Task: estimate the HSE06 on r2SCAN geometries result for an O atom (bonded to 4 In; 3.54 Å from the defect) at an O vacancy (charge 0; the missing O was bonded to 1 In, 1 Ga and 1 Zn; nearest metals Ga at 1.5 Å, In at 1.9 Å, Zn at 3.0 Å, Zn at 3.4 Å and Zn at 3.7 Å) in low-density non-crystalline InGaZnO₄ (mass density 5.24 g/cm³) (remark: such values missed their lab check; a learned potential made the glass).
Answer: ¹⁷O quadrupolar coupling constant C_Q 2.19 MHz